{"compound": "CaFe2O4-type BaDy2S4 (001) surface", "system": "terminated by S over BaS, from the bulk band edges", "method": "r²SCAN+rVV10", "remark": "4f levels left out", "ionization energy [eV]": 5.82}
{"compound": "orthorhombic Gd3MoO7 (011) surface", "space_group": "#19", "system": "terminated by half a plane of O over O, O, 2 O, 2 O, 3 Gd, 2 Mo, 3 Gd, 2 O, 2 O, O, O, 2 O and 2 O, from the bulk band edges", "method": "HSE", "ionization energy [eV]": 5.12}